{"formula": "Nb impurity at the Sigma 11 (113) symmetric tilt boundary about [1-10] in fcc Ir", "case": "A = 0.86 nm² per solute", "xc": "RPBE", "remark": "the same calculation in r2SCAN missed its lab check", "lowest segregation energy, referenced to a substitutional site in bulk Ir (negative values favour segregation) [eV]": -0.09}
{"formula": "W at the coincidence interface of Ir(111) with bcc Ta(110)", "case": "one solute atom per 0.77 nm², matched at 6:5 surface cells, rotated by 19.5°, Ta strained by 0.8% and -1.3%", "xc": "PBEsol", "remark": "not checked against measurements; an idealized interface, with no sites tried inside the Ta", "lowest segregation energy, referenced to a substitutional site in bulk Ir (negative values favour segregation) [eV]": 0.11}